BEEF-vdW on rev-vdW-DF2 geometries run on clean Al(111), ordered monolayer of the phosphonic acid C11H23O3P (R-PO(OH)2 → RPO3H* + ½ H2, R = undec-10-enyl), areal density 4.84 nm⁻², 1-molecule supercell (remark: not checked against measurements) finished: bare-substrate work function = 4.32 eV